DFT results

RhAs2 in P21/c, at 300 K by r²SCAN → cubic anharmonic force as a percentage of the harmonic force at classical thermal displacements 13, percent 4-phonon contribution to τ⁻¹ of heat-carrying phonons 5, tunnelling contribution as a percentage of thermal conductivity 0.00
YSF in R-3m, no. 166, at 300 K by r²SCAN → cubic anharmonic force as a percentage of the harmonic force at classical thermal displacements 17, percent 4-phonon contribution to τ⁻¹ of heat-carrying phonons 7, tunnelling contribution as a percentage of thermal conductivity 4
Dy$_2$TiO$_5$ in Pnma, no. 62, at 300 K by r²SCAN → cubic anharmonic force as a percentage of the harmonic force at classical thermal displacements 14, percent 4-phonon contribution to τ⁻¹ of heat-carrying phonons 3, tunnelling contribution as a percentage of thermal conductivity 7
Ba3YInS6 in R-3c, at 600 K by r2SCAN+rVV10 → cubic anharmonic force as a percentage of the harmonic force at classical thermal displacements 25, percent 4-phonon contribution to τ⁻¹ of heat-carrying phonons 8, tunnelling contribution as a percentage of thermal conductivity 25